First-principles data

According to harmonic transition-state theory on rev-vdW-DF2, Mo(CO)(NO)* → Mo(NO)* + CO* on Mo(110) (remark: this method missed its lab check on barriers) has a log10 of the forward rate coefficient in s⁻¹ at 200 °C of -0.6, a log10 of the forward rate coefficient in s⁻¹ at 300 °C of 1.7 and a log10 of the forward rate coefficient in s⁻¹ at 400 °C of 3.3. At the transition-state theory on r2SCAN+rVV10 level, bis(cyclopentadienyl)ruthenium adsorbed on bare (110) face of tungsten (1.13 nm² surface unit cell, gas-phase pressure of 10 Pa) (remark: crowded by its periodic images; the adsorbed molecule has a nearly broken bond) shows a lg θeq for molecular adsorption at 250 °C, with no reactions considered of 0.0.